Compound & Symmetry & Case & Theory & RPBE energy relative to the lower-energy structure reported for its trial [meV per atom] \\
\hline
Sc2S3 & #148 & compare: structure & RPBE against the same structure relaxed again & 17 \\
AlB2-type ThNi2 & - & compare: structure & RPBE against the same structure & 18 \\